| Crystal | Space group | Case | Theory | Remark | Result |
|---|---|---|---|---|---|
| potassium nitride | P63/mcm, no. 193 | P-on-N substitution, 25% P-doped | rSCAN | - | mean density of states in a window of roughly ±0.4 eV centred on E_F 0.766 states/eV per atom |
| Pd5Si | Cmcm, no. 63 | Pb-on-Si substitution, 1/6 substitution | DFT-LDA | - | mean density of states in a window of roughly ±0.4 eV centred on E_F 0.755 states/eV per atom |
| RuAl5 | I4/mcm | Pt substituting for Ru, 1 in 8 | DFT (PBEsol) | - | mean density of states in a window of roughly ±0.4 eV centred on E_F 0.420 states/eV per atom |
| NiTiSc | Pnma, no. 62 | - | r2SCAN meta-GGA | - | mean density of states in a window of roughly ±0.4 eV centred on E_F 0.729 states/eV per atom |
| Zr4N3 | C2/m, no. 12 | neutral N vacancy defect (site 2 of 2), 42-atom supercell | HSE06 hybrid DFT | - | mean density of states in a window of roughly ±0.4 eV centred on E_F 0.333 states/eV per atom |
| BaBi2 | I41/amd | - | SOGGA | - | mean density of states in a window of roughly ±0.4 eV centred on E_F 0.527 states/eV per atom |
| In2TiTa5 | I4/mmm, no. 139 | - | DFT (PBEsol) | - | mean density of states in a window of roughly ±0.4 eV centred on E_F 0.749 states/eV per atom; mixing enthalpy with respect to P4/mmm Ti3In and P4/mmm Ta3In 52.10 meV/atom |
| W4V3Hf2 | Immm, no. 71 | - | OFR2 | - | mean density of states in a window of roughly ±0.4 eV centred on E_F 1.011 states/eV per atom |
| Nb3TaTi4C8 | C2/m, no. 12 | neutral Ta-on-Ti antisite (site 1 of 2), 48-atom supercell | r²SCAN+SOC | - | mean density of states in a window of roughly ±0.4 eV centred on E_F 0.301 states/eV per atom |
| Cu3PdLa2 | Fmmm, no. 69 | - | HSE06 hybrid DFT | - | mean density of states in a window of roughly ±0.4 eV centred on E_F 0.502 states/eV per atom |
| Nb2PdS6 | C2/m, no. 12 | N-on-S substitution (site 1 of 3), 1/18 substitution | HSE06+D3(BJ) | - | mean density of states in a window of roughly ±0.4 eV centred on E_F 0.133 states/eV per atom |
| AuBa | Pnma, no. 62 | Cu-on-Au substitution, 1/16 substitution | HSE06 hybrid DFT | - | mean density of states in a window of roughly ±0.4 eV centred on E_F 0.554 states/eV per atom |
| Al3Co3NbTa | P4mm, no. 99 | neutral Ta-on-Nb antisite, 32-atom supercell | r²SCAN+rVV10 | - | mean density of states in a window of roughly ±0.4 eV centred on E_F 0.601 states/eV per atom; spin polarization near the Fermi level -7.56 %; cell spin magnetic moment 13.92 μ_B; largest local spin magnetic moment μ_spin 1.435 μ_B |
| Pb2Ag5O6 | P-31m, no. 162 | - | BLYP | - | mean density of states in a window of roughly ±0.4 eV centred on E_F 0.113 states/eV per atom |
| In3S4 | Fd-3m, no. 227 | Ni-on-In substitution (4-fold site), 16.7% Ni-doped | DFT (PBEsol) | - | mean density of states in a window of roughly ±0.4 eV centred on E_F 0.271 states/eV per atom; spin polarization near the Fermi level -61.95 %; cell spin magnetic moment 1.016 μ_B; largest local spin magnetic moment μ_spin 0.740 μ_B |
| ordered Ca4As2.5P0.5 | I-4, no. 82 | Ge-on-As substitution (site 1 of 2), 1/10 substitution | DFT (PBEsol) | - | mean density of states in a window of roughly ±0.4 eV centred on E_F 0.478 states/eV per atom |
| MnPd14Cu | P4/mmm | neutral Cu-on-Pd antisite (site 1 of 5), 32-atom cell | DFT (PBEsol) | - | mean density of states in a window of roughly ±0.4 eV centred on E_F 1.292 states/eV per atom; spin polarization near the Fermi level 5.13 %; cell spin magnetic moment 10.46 μ_B; largest local spin magnetic moment μ_spin 3.896 μ_B |
| Mg11AuZn2Ga2 | P1 | middle pair | r2SCAN meta-GGA | - | mean density of states in a window of roughly ±0.4 eV centred on E_F 0.347 states/eV per atom |
| Fe6SnSi | P4/mmm | Ge substituting for Sn, 1 in 4 | OFR2 | - | mean density of states in a window of roughly ±0.4 eV centred on E_F 0.797 states/eV per atom; spin polarization near the Fermi level -18.90 %; cell spin magnetic moment 45.56 μ_B; largest local spin magnetic moment μ_spin 2.617 μ_B |
| Si3GeSn2 | P3m1, no. 156 | P-on-Sn substitution (site 1 of 4), 1/12 substitution | DFT (PBEsol) | - | mean density of states in a window of roughly ±0.4 eV centred on E_F 0.195 states/eV per atom |
| InLa2SrN | P2/m, no. 10 | Ga-on-In substitution, 1/6 substitution | HISS | - | mean density of states in a window of roughly ±0.4 eV centred on E_F 0.331 states/eV per atom |
| Al3AuSc2 | R-3m, no. 166 | Ag-on-Au substitution, 1/8 substitution | r²SCAN+SOC | - | mean density of states in a window of roughly ±0.4 eV centred on E_F 0.650 states/eV per atom |
| GaZn2AgO4 | I-42m, no. 121 | Co-on-Ag substitution, 1/4 substitution | DFT (PBEsol) | doubtful: the moment doesn't fit the electron count, so bands are partly filled on this k-mesh | mean density of states in a window of roughly ±0.4 eV centred on E_F 0.113 states/eV per atom; spin polarization near the Fermi level -64.02 %; cell spin magnetic moment 2.761 μ_B; largest local spin magnetic moment μ_spin 2.334 μ_B |
| Cu2MgSbS4 | I-42m, no. 121 | neutral Mg vacancy defect, 32-atom supercell | v2-sregTM | - | mean density of states in a window of roughly ±0.4 eV centred on E_F 0.249 states/eV per atom |